Simulation summary

According to MACE-MPA-0 (machine-learned potential), Na2TiAlTe4 (space group P-3m1) (2 + 2 superlattice) has an energy of formation of -0.72 eV/atom. According to DFT (r2SCAN), Hf2Ni8AgHg (space group P-4m2, no. 115) (m/n superlattice, m = 1, n = 1) has an energy of formation of -0.31 eV/atom. According to DFT (LDA), MnNi4Cu3 (space group P4/mmm, no. 123) has an energy of formation of 0.02 eV/atom. According to SevenNet-0+D3(BJ) (machine-learned potential), WMoAs2Br2 (space group P3m1, no. 156) (remark: doubtful: it relaxed to a cell whose proportions differ from the given one's by over 8%) has an energy of formation of -0.30 eV/atom. According to DFT (r2SCAN), Hf2Ti3Rh (space group R-3m, no. 166) has an energy of formation of -0.36 eV/atom. At the DFT (PBEsol) level, CaLaCu2Ge4 (space group Amm2, no. 38) shows an energy of formation of -0.56 eV/atom. According to DFT (r2SCAN), Rb2InCuCl6 (space group Fm-3m, no. 225) has an energy of formation of -1.60 eV/atom. According to hybrid DFT (HSE06), Hf3Nb3Si2 (space group R32) (1 + 1 superlattice) (remark: doubtful: it includes the strain energy of another functional's geometry) has an energy of formation of -0.31 eV/atom.